Calculated properties

gallium zinc oxide (amorphous, 5 Ga per 1 Zn), Ga atom (bonded to 5 O; to 6 O without the defect; 3.68 Å from the defect) at an O vacancy (charge 0; the missing O was bonded to 3 Ga; nearest metals Ga at 1.5 Å, Ga at 1.5 Å, Ga at 2.4 Å, Ga at 2.9 Å and Ga at 3.3 Å) | DFT-r2SCAN (remark: such values missed their lab check; a learned potential made the glass) | ⁷¹Ga quadrupole coupling C_Q (eQV_zz/h): -20.0 MHz | EFG tensor asymmetry: 0.80